First-principles data

WN (space group Pm-3m), Ti on W's site, rich limits set by the pure elements or spontaneous vacancies, ignoring other compounds | optB86b-vdW on r2SCAN geometries (remark: not checked against measurements) | solution energy (W-rich, Ti from bulk Ti) -1.40 eV | solution energy (N-rich, Ti from bulk Ti) -2.49 eV
gas-phase ion-pair formation e⁻ + In(vinyl) → In⁺ + C2H3⁻ + e⁻ | ωB97M-V//ωB97X-D3(BJ) (remark: not checked against measurements) | thermochemical threshold energy at 0 K 7.64 eV
amorphous Al2O3 bearing 7.2 OH groups per square nanometer, intact adsorbed N2H4, surface concentration Γ = 0.90 nm⁻² | r2SCAN on r2SCAN+rVV10 geometries (remark: one small patch, and a learned potential made the glass; the surface is metastable, as it has a lower form) | shift of the vacuum level by the adsorbate (relative to the adsorbate-free surface) -0.70 eV
4H-silicon carbide, substitutional La on the Si site, polytype 4H, cubic (k) Si lattice site, charge state q = -1 | GGA-PBEsol (remark: from a small supercell, whose images affect the defect strongly) | on-site force constant of La (softest direction) 18.6 eV/Å² | on-site force constant of La (intermediate direction) 18.6 eV/Å² | on-site force constant of La (stiffest direction) 19.4 eV/Å²